First-principles data

GGA-PBE predicts that PtPdSi2 (space group P21/m) has an E_form of -0.6 eV atom⁻¹.
GGA-PBE gives the Hf2CO(10-10) surface (space group R-3m) (4.7 Å film) a vacuum work function of 3.9 eV.
GGA-PBEsol predicts that a neutral Sc vacancy (site 3 of 3) in GaSc5N6 (space group P-6m2) (36-atom cell) (remark: doubtful: the moment doesn't fit the electron count, so bands are partly filled on this k-mesh) has a total magnetic moment per cell of 2.062 μB and a max. atomic spin moment ms of 0.302 μB.
GGA-PBE predicts that a neutral Bi vacancy (next to 2 Se and 4 Te) in Bi2Sb2Te5Se (space group P1) (30-atom cell) has a mean radial displacement of the defect's first coordination shell (positive outward) of 0.178 Å and a largest displacement of a host atom of 0.697 Å.
SevenNet-l3i5 (machine-learned potential) gives Au4Al5Ga3 (space group P-43m) a mean atomic volume of 19 Å³ per atom.
r²SCAN predicts that RbCu4S3 (space group P4/mmm) (remark: doubtful) has a DOS near EF (about ±0.4 eV) of 0.411 states/eV per atom.
GGA-PBE predicts that K2PtC2 (space group P-3m1) has a theoretical band gap Eg of 0.9 eV.
When ZrO2 (monoclinic, P21/c) is measured, the mean surface energy is 3.4 J/m² (surface enthalpy, anhydrous surface, averaged over facets, calorimetry on nanoparticles). GGA-PBEsol predicts that the rutile-type ZrO2(100) surface (12.3 Å film) (remark: doubtful: it includes the strain energy of another functional's geometry) has an E_surf of 1.2 J/m^2.
As measured, Si3N4 (phase not stated) has a mean surface energy of 1.8 J/m² (clean powder). GGA-PBEsol predicts that the beta-Si3N4(0001) surface (7.3 Å film) (remark: doubtful: it includes the strain energy of another functional's geometry) has an E_surf of 3.0 J/m^2.
rev-vdW-DF2 predicts that an isolated sheet of GeTiO3 (space group R-3) (1 layer) has a cleavage energy Ecl of 0.2 J/m^2.
PBE+D3(BJ) gives the CaSrF4(11-20) surface (space group R-3m) (7.9 Å film) (remark: doubtful) a theoretical Eg (direct) of 6.189 eV.
HSE06@PBE gives an isolated sheet of HfSn2Se6 (space group C2/m) (1 layer) a conduction band minimum below the vacuum level of 5.3 eV.